Simulation summary

At the r2SCAN+rVV10 level, KCdPS4 (I-4) shows a computed band gap of 2.47 eV.

At the optB86b-vdW level, Ti2O2NI (P2_1/m) shows a computed band gap of 0.00 eV.

At the DFT-HSE06 level, Zn3Ga2Se6 (R3) shows a computed band gap of 2.23 eV.

At the DFT-PBE level, Nb2GeH2 (I4/mmm) shows a computed band gap of 0.00 eV.

At the r2SCAN+rVV10 level, Na3Mg2CdBi3 (Cc) shows a computed band gap of 0.00 eV.

According to DFT-r2SCAN, ZrNbFe3Co (R3m) has a computed band gap of 0.00 eV.

According to DFT-r2SCAN, SmCo2N2 (I4/mmm) (spin-unpolarized) (remark: 4f levels left out) has a computed band gap of 0.00 eV.

According to DFT-r2SCAN, CaAg5P (I4/mmm) has a computed band gap of 0.00 eV.

According to DFT-HSE06, Li6CaPb2O6 (R-3) has a computed band gap of 3.35 eV.

According to DFT-HSE06, SnClF (Pnma) has a computed band gap of 4.24 eV.

According to DD-r2SCANH with spin-orbit coupling, AlRhO3 (R-3) has a computed band gap of 3.73 eV.

According to DFT-HSE06, MgBeBr4 (Cmcm) has a computed band gap of 4.36 eV.